DFT results

compound  space group  method  density [g/cm³]  energy above competing phases [meV/atom]  cohesive energy [eV/atom]  states at Fermi level [per eV per atom]
B₄ReY  Pbam  r2SCAN+rVV10  8.55  -16  6.91  0.26